hexagonal La3CdAl3Ge2 (P-62m, hexagonal)
functional: GGA-PBEsol
cell volume per atom: 23.0 Å³/atom

rhombohedral Hg3ZnSTe3 (R3m, rhombohedral)
functional: HISS
theoretical direct band gap: 0.832 eV
hole conductivity effective mass (directional harmonic mean): 0.391 m_0

rhombohedral Sr3VPO8 (R3m, rhombohedral), under an applied pressure of 2.5 GPa
functional: HSE
remark: without LO-TO splitting
highest-frequency Γ mode without LO–TO splitting: 1064 cm-1

KTaF6 (Fm-3m)
functional: SCAN
theoretical direct band gap: 7.136 eV

tetragonal In2GaAlSb4 (I-42m, tetragonal)
functional: TASK
theoretical direct band gap: 0.929 eV

tetragonal Hf3NbCN3 (I4mm, tetragonal)
functional: DFT-LDA
remark: doubtful: it includes the strain energy of another functional's geometry
E_f: -1.77 eV/atom

rhombohedral Ra2AsI (R-3m, rhombohedral), uniaxial strain ε = -2% along [11-20]
functional: GGA-PBEsol
lowest zone-centre optic mode frequency (negative when imaginary): 49.85 cm-1

orthorhombic CrP4 (Immm, orthorhombic)
functional: HSE
remark: doubtful: it relaxed to a cell whose proportions differ from the given one's by over 8%
electronic density of states near the Fermi level (within about 0.4 eV): 0.193 states/eV per atom
degree of spin polarisation around EF: 1.97 %
maximum phonon frequency at Γ (simulation cell): 484.7 cm-1
largest on-site spin moment: 2.885 μB